Hf2P3I3 [Pm], -1% biaxial strain in the (001) plane; rev-vdW-DF2; energy relative to the unstrained cell 1.230 meV/atom; mean in-plane stress, positive in tension -0.695 GPa
rhombohedral Ag1 Cr1 Se1 Te1 [R3m, No. 160], +3% biaxial strain in the (0001) plane; MS2 (remark: doubtful: it includes the strain energy of another functional's geometry); energy relative to the unstrained cell 7.682 meV/atom
orthorhombic ordered Hf0.25Ti0.75N [Cmmm, No. 65], +1% biaxial strain in the (001) plane; PET-OMAD-S (machine-learned potential); energy relative to the unstrained cell 2.969 meV/atom; mean in-plane stress, positive in tension 4.800 GPa
Ta5N6 [P63/mcm], +1% uniaxial strain along [11-20], other dimensions held; DFT-PBE; energy relative to the unstrained cell 1.699 meV/atom; uniaxial stress, positive in tension 5.080 GPa
WC-type ZrTe, -0.75% biaxial strain in the (0001) plane; DFT (LDA); energy relative to the unstrained cell 0.995 meV/atom; mean in-plane stress, positive in tension -1.023 GPa
monoclinic S2 Se4 Sn3 [C2/m, No. 12], +1.5% biaxial strain in the (100) plane; PET-OMAD-S+D3(BJ) (machine-learned potential); energy relative to the unstrained cell 2.321 meV/atom; mean in-plane stress, positive in tension 1.069 GPa
half-Heusler MgAgSb, -1.2% biaxial strain in the (001) plane; MACE-MPA-0 (machine-learned potential); energy relative to the unstrained cell 0.927 meV/atom; mean in-plane stress, positive in tension -0.519 GPa
cubic Ba1 O6 Sr1 Zr2 [Fm-3m, No. 225], -0.8% biaxial strain in the (111) plane; PET-MAD-S 1.6 (machine-learned potential); energy relative to the unstrained cell 1.682 meV/atom; mean in-plane stress, positive in tension -2.339 GPa